Task: estimate the GGA-PBE result for Li2PdIn [F-43m, cubic].
Answer: density of states within about 0.4 eV of the Fermi level 0.386 states/eV per atom

Task: estimate the PBE+D3(BJ) result for a neutral H interstitial in NbWS4 [P-6m2] (24-atom cell).
Answer: density of states within about 0.4 eV of the Fermi level 0.270 states/eV per atom

Task: estimate the r²SCAN result for Ti2AgCu [P4mm, tetragonal].
Answer: density of states within about 0.4 eV of the Fermi level 0.562 states/eV per atom

Q: What does optB86b-vdW give for the neutral hydrogen interstitial in bcc chromium metal (calculated in a cell of 32 atoms)?
A: The density of states within about 0.4 eV of the Fermi level is 0.818 states/eV per atom.

Task: estimate the GGA-PBE result for a neutral Ge-on-Si antisite (next to 3 Ge, 2 Si and 5 W) in W2GeSi3 [Amm2] (36-atom cell).
Answer: density of states within about 0.4 eV of the Fermi level 0.179 states/eV per atom

Q: What does GGA-PBE give for a neutral Ni vacancy in NiS [P-3m1] (36-atom cell)?
A: The density of states within about 0.4 eV of the Fermi level is 0.752 states/eV per atom.

Task: estimate the WC result for arsenic at the germanium position (next to 1 Pb and 3 Si) in PbSi2Ge3 [P3m1, trigonal] (+0.75% (0001) biaxial strain ({111} of the parent cubic lattice), 1 out of 12 replaced).
Answer: density of states within about 0.4 eV of the Fermi level 0.231 states/eV per atom

Task: estimate the DFT-LDA result for a neutral vacant carbon site (site 2 of 5) in Sn2Si4C5Ge [P3m1, trigonal] (calculated in a cell of 36 atoms).
Answer: density of states within about 0.4 eV of the Fermi level 0.151 states/eV per atom